| crystal | space group | method | result |
|---|---|---|---|
| CoNi₆Al | P4/mmm | r²SCAN+SOC | magnetic anisotropy constant 0.63 MJ/m³; magnetic anisotropy energy 0.057 meV per magnetic atom; magnetic anisotropy field 2.2 T; magnetic hardness parameter 1.24; bound on the energy product 102 kJ/m³; spin magnetisation 0.72 T |
| Na₂SrAg₂As₂ | R3̄m | r²SCAN | states at the Fermi level per eV per atom of its element (Sr 4d) 0.001; states at the Fermi level per eV per atom of its element (Ag 4d) 0.003; states at the Fermi level per eV per atom of its element (As 4s) 0.00; states at the Fermi level per eV per atom of its element (As 4p) 0.014 |
| K₂PuCl₄F₂ | P1̄ | r²SCAN+U | energy above hull 30 meV/atom; density 3.60 g/cm³ |
| Y3NbPt12 | P4/mmm | r²SCAN | interband ε2 (0.5 eV) 17; interband ε2 (0.75 eV) 17; interband ε2 (1 eV) 22; interband ε2 (1.25 eV) 30; interband ε2 (1.5 eV) 26; interband ε2 (2 eV) 36 |
| Mg₂AgAl₃ | R3̄m | r²SCAN | bulk modulus 74 GPa |
| Hf₅Fe₄Ir | P4/mmm | r²SCAN | formation energy -0.32 eV per atom |
| Sc5Ir4Sn | P4/mmm | r²SCAN | shear modulus 61.0 GPa; Young's modulus 159 GPa; Poisson ratio 0.30; density 10.3 g/cm³; hydrostatic bulk modulus 131 GPa; universal anisotropy index 0.42 |
| MgHfPd₂Cu₂Al₂ | P4̄m2 | r²SCAN | electrons per atom (filled shells, Al 3p) 2.8; band centre from the Fermi level (filled shells, Al 3p) -3.24 eV |
| HfZrAu₆ | C2/m | r²SCAN | colour CIELAB (L*) 74; colour CIELAB (a*) 4; colour CIELAB (b*) 9; colour CIELAB (C*) 10 |
| half-Heusler LiAlSi | - | r²SCAN | nearest neighbours (Al–Si) 2.56 Å; nearest neighbours (Li–Si) 2.56 Å |
| CaLa₄Al₅ | P4/mmm | r²SCAN | nearest neighbours (Ca–Al) 3.18 Å; nearest neighbours (La–Al) 3.30 Å |
| V₅Mn | C2/m | r²SCAN | nearest neighbours (V–Mn) 2.47 Å; nearest neighbours (V–V) 2.51 Å |